We ran ωB97M-V/SMD//B3LYP-D4 on the second transition state in the aqueous cleavage of the Si-C bond of Si(OH)3-C6H5 (a cluster model of a low-k film, as made or after a plasma) by OH⁻ (3 further explicit waters, etchant at 1 mol/L, associative path; at this point: Si-C breaks and H transfer) and found that its Si-C WBO (bond to leaving group) is 0.20, its partial charge on the central Si from IAO population analysis is 1.88 e and its IAO partial charge of the leaving carbon atom is -0.47 e.

We ran ωB97M-V/SMD//B3LYP-D4 on the third transition state in the aqueous cleavage of the Si-C bond of Si(OH)F2-CH3 (a cluster model of a low-k organosilicate) by F⁻ with NH4⁺ (3 further explicit waters, etchant at 1 mol/L, its parts already together, associative path; at this point: 2 H transfers) and found that its Si-C WBO (bond to leaving group) is 0.70, its partial charge on the central Si from IAO population analysis is 1.82 e and its IAO partial charge of the leaving carbon atom is -0.92 e.